Simulation summary

TiCoCuIn (F-43m, cubic) by LAK => volume per atom 15.0 A^3/atom
Al4NP2As (Pmm2, orthorhombic), -1% uniaxial strain along [001] by HISS+SOC => computed minimum direct energy gap 1.936 eV
Cs4RbCuO2Te (P4/mmm, tetragonal), +1.12% shear strain between [110] and [001] by GW (G0W0@r2SCAN) => computed energy band gap 1.71 eV
Sr2Mg3O5 (Immm, orthorhombic), +1.6% uniaxial strain along [001], other dimensions held by HISS => lowest ω_opt(Γ) (< 0 if imaginary) -90.16 1/cm
YCo2Zn (R3m) by HSE06 => density of states within about 0.2 eV of the Fermi energy 0.294 states/eV per atom, spin polarisation near the Fermi level 70.30 %, maximum atom-resolved spin moment 2.038 μ_B
Mg2Cd2ZnTe5 (Imm2, orthorhombic) by PET-MAD-S 1.6 (machine-learned potential) => Voigt–Reuss–Hill shear modulus 14.51 GPa, Young's modulus (Voigt–Reuss–Hill average) 38.68 GPa, Poisson's ratio from the Hill-averaged bulk and shear moduli 0.333, longitudinal sound speed in the polycrystalline material 3.439 km/s, isotropic aggregate VS 1.722 km/s, Debye temperature ΘD from the average sound velocity 179.0 K
SnSi3O8 (P2/m, monoclinic) by PBEsol => volume per atom 8.9 A^3/atom
BS (boron monosulfide) (P-3m1, trigonal) by HSE06+D3(BJ) => computed energy band gap 3.02 eV; vs measured: BS (rhombohedral (r-BS), R-3m): optical gap = 3.1 eV (powder, absorption onset at 400 nm, p-type, UV-vis absorption)